Zn3CdAs8 [P-3m1] / LDA / mixing enthalpy with respect to P3̄m1 CdAs₂ and P3̄m1 ZnAs₂: 9.355 meV/atom